DFT results

Al$_3$VO$_6$ (#146), ion: Cu, by: interstitial, directions: 1 by r2SCAN (on a learned potential's structures, which DFT didn't relax again where its forces were small, with any size correction from that potential's own relaxations) → lowest energy barrier for long-range migration of interstitial Cu 1.19 eV